rhombohedral La₂ZnCoO₆ [R-3] by HSE06 hybrid DFT -> theoretical bandgap energy 2.5 eV